Computed values

* Na2PtTe2 [Cmc21]: r²SCAN magnetic moment per atom 0.00 Bohr magnetons per atom
* CsBO2 [Cmc21]: r²SCAN (remark: without LO-TO splitting) top zone-centre optical mode 1467 1/cm